Simulation summary

## Yb2La2Sb3 (space group I4/mmm, no. 139)
r2SCAN results
remark: the magnetic order is undecided
net magnetization: 0.03 μ_B/atom

## PaUCo2 (space group P2221)
r2SCAN results
net magnetization: 0.00 μ_B/atom

## ordered Ta0.5Nb0.5Te2 (space group P2/m, no. 10)
r2SCAN+rVV10 results
remark: the magnetic order is undecided
net magnetization: 0.07 μ_B/atom

## Al2Ga2Na (space group I4/mmm, no. 139)
r2SCAN results
net magnetization: 0.00 μ_B/atom

## TlNa7Se2 (space group I4/mmm, no. 139)
r2SCAN+rVV10 results
net magnetization: 0.00 μ_B/atom

## Pb4MgLi3 (space group Im-3m, no. 229)
r2SCAN results
net magnetization: 0.00 μ_B/atom

## Th3Si3Br2 (space group C2/m, no. 12)
r2SCAN+rVV10 results
net magnetization: 0.00 μ_B/atom

## La4Bi2O10SSe2 (space group Pc, no. 7)
r2SCAN results
net magnetization: 0.00 μ_B/atom

## Cu2ThSb2 (space group P-3m1, no. 164)
r2SCAN results
net magnetization: 0.00 μ_B/atom

## AuSiSb (space group R3m, no. 160)
r2SCAN results
net magnetization: 0.00 μ_B/atom

## Be2ScH (space group P-6m2, no. 187)
r2SCAN results
net magnetization: 0.00 μ_B/atom

## H2AsIO4 (space group P2/c, no. 13)
r2SCAN+D4 results
net magnetization: 0.00 μ_B/atom

## Al3Sc3LiGe2 (space group P-62m, no. 189)
PBEsol results
net magnetization: 0.00 μ_B/atom

## NbBa2SbO6 (space group R3, no. 146)
r2SCAN results
net magnetization: 0.00 μ_B/atom

## CrSCl (space group F-43m, no. 216)
r2SCAN+rVV10 results
net magnetization: 0.00 μ_B/atom

## PtRb2ICl3 (space group Amm2, no. 38)
r2SCAN+rVV10 results
net magnetization: 0.00 μ_B/atom

## Zn2CsSb2 (space group I4/mmm, no. 139)
r2SCAN+rVV10 results
net magnetization: 0.00 μ_B/atom

## TcW4Ti2 (space group I4/mmm, no. 139)
PBEsol results
net magnetization: 0.00 μ_B/atom

## Al3Th3La2C (space group P6_3/mcm, no. 193)
r2SCAN+rVV10 results
net magnetization: 0.00 μ_B/atom

## Zn2OF2 (space group C2/c, no. 15)
rev-vdW-DF2 results
net magnetization: 0.00 μ_B/atom

## Na3Cu3O2Te (space group R-3m)
r2SCAN results
net magnetization: 0.00 μ_B/atom

## GaRh3Y2 (space group R-3m, no. 166)
r2SCAN results
net magnetization: 0.00 μ_B/atom

## NaSb3O4I2 (space group P1, no. 1)
r2SCAN results
net magnetization: 0.00 μ_B/atom

## NbAgCl6 (space group C2, no. 5)
r2SCAN+rVV10 results
net magnetization: 0.00 μ_B/atom

## beta-Li3Sb
HSE06 results
net magnetization: 0.00 μ_B/atom

## TlGaS2O8 (space group P321, no. 150)
r2SCAN results
net magnetization: 0.00 μ_B/atom

## LiBF4 (space group Pna2_1, no. 33)
r2SCAN results
net magnetization: 0.00 μ_B/atom

## YZnSnH (space group P3m1)
r2SCAN results
net magnetization: 0.00 μ_B/atom

## Nb7Zr (space group R-3m, no. 166)
r2SCAN results
net magnetization: 0.00 μ_B/atom

## ThGeS (space group P4/nmm, no. 129)
r2SCAN results
net magnetization: 0.00 μ_B/atom

## TaTlB2O6 (space group Pmn2_1, no. 31)
r2SCAN results
net magnetization: 0.00 μ_B/atom

## MoRb2Se4 (space group Pnma, no. 62)
r2SCAN+rVV10 results
net magnetization: 0.00 μ_B/atom